First-principles data

SnPb$_{4}$S$_{4}$Te (11$\bar{2}$0) surface (#160), 6.3 Å thick by DFT (PBEsol) (remark: doubtful: the cells may differ in a second way, such as a distortion that only some of them made, so their differences needn't come from the stated change) → computed smallest direct gap 0.603 eV
Mo3VS6Se2 (Imm2), Te substituting for Se, 1 in 4 by rVV10 (remark: doubtful) → density of states within about 0.4 eV of the Fermi level 0.390 states/eV per atom
ordered Zr$_{0.5}$Ti$_{0.5}$I$_{2}$, $\mathrm{V_{Zr}}$ (q = 0) in a sheet, simulation box of 36 atoms by r2SCAN meta-GGA (remark: doubtful: the cells may be in different spin or electronic states, so their differences needn't come from the stated change) → computed widest gap near the Fermi level 0.516 eV
InSnRbCl$_{6}$ (11$\bar{2}$0) surface (#149), 7.0 Å thick by HSE06 hybrid DFT → computed band gap 4.60 eV
Ni$_{4}$NbTa$_{3}$Si$_{4}$ (#6) by r2SCAN meta-GGA → bulk modulus 234 GPa
Sn$_{6}$V$_{6}$Y (#191), $\mathrm{Bi_{Sn}}$ (6-fold site), substituted fraction x = 1/18 by vdW-DF2 (remark: doubtful: it includes the strain energy of another functional's geometry) → substitution energy 0.80 eV
Co5GaC2 (Immm) by r2SCAN meta-GGA (remark: not the ground state; doubtful: it relaxed to a cell whose proportions differ from the given one's by over 8%) → net magnetic moment 0.50 μB per atom
Ta$_{2}$ScK$_{3}$O$_{9}$ (#164) by r2SCAN meta-GGA → density of states within about 0.4 eV of the Fermi level 0.552 states/eV per atom
SnSi13 (Imm2) by HSE06 hybrid DFT → computed widest gap near the Fermi level 0.688 eV, computed gap between filled and empty levels 0.688 eV
Sn$_{5}$Sc$_{3}$ (#189) by r2SCAN meta-GGA → density of states within about 0.4 eV of the Fermi level 0.706 states/eV per atom
Hg$_{4}$CdSSe$_{4}$ (010) surface (#44), 8.6 Å thick by r2SCAN meta-GGA → mean distance to the nearest neighbour 2.571 Å, distance between the film's outermost nuclei 7.153 Å, shortest distance between two atoms 2.484 Å
RuUB$_{4}$ (#65) by r2SCAN meta-GGA → volume 10.0 Å³ per atom
BeCs$_{4}$As$_{2}$ (#166) by DFT (PBEsol) → hole mass (harmonic mean over directions) 1.059 m_e, shear modulus (Hill average) 6.43 GPa, Young's modulus (Hill average) 16.76 GPa, elastic constant C11 24.10 GPa, elastic constant C12 11.29 GPa, elastic constant C13 5.93 GPa
Al$_{9}$Pd$_{2}$Ba (#191), $\mathrm{V_{Pd}}$ (q = 0), relative to the pure elements, supercell of 24 atoms by vdW-DF3-opt1 (remark: doubtful: it includes the strain energy of another functional's geometry) → formation energy 1.80 eV
CdAg$_{2}$GeSe$_{2}$Te$_{2}$ (#1) by DFT (PBEsol) → volume 28.2 Å³ per atom
Pt$_{4}$MnLa$_{2}$Si$_{3}$ (#115), $\mathrm{Co_{Mn}}$, substituted fraction x = 1/4 by r2SCAN meta-GGA (remark: not the ground state) → density of states within about 0.4 eV of the Fermi level 0.526 states/eV per atom, spin polarisation near the Fermi level -6.93 %, net spin moment of the cell 14.86 μB, largest spin moment on one atom 4.010 μB